{"compound": "amorphous Al2O3 with 7.2 OH per 100 Å² of surface", "system": "reaction O-H* + MoCp2H2 → O-MoH2(C5H5)* + CpH (MoCp2H2 = bis(cyclopentadienyl)dihydridomolybdenum) at a full inhibitor layer of acetic acid (bound by AcOH + OH* → C2H3O2* + H2O; 5.4 per nm²), 1.11 nm² supercell, gas pressure 10 Pa", "method": "transition-state theory on ωB97M-V//r²SCAN+rVV10", "remark": "not checked against measurements; one patch of a glass that a learned potential made; the reference layer relaxed to a lower form; the slab has a lower form; with estimated vibrations", "log10 of the net rate per site in s⁻¹, ignoring competing reactions (150 °C)": -45.6, "log10 of the net rate per site in s⁻¹, ignoring competing reactions (250 °C)": -37.1, "log10 of the net rate per site in s⁻¹, ignoring competing reactions (350 °C)": -31.2}